Computed values

Task: estimate the RPBE result for Cr grain-boundary diffusion in the (10$\bar{1}$2)[1$\bar{2}$10] symmetric tilt GB of HCP Ru (remark: the same calculation in r2SCAN missed its lab check; may depend on the cell's width).
Answer: migration energy of the Cr interstitial or interstitialcy along [10$\bar{1}$$\bar{1}$] 2.42 eV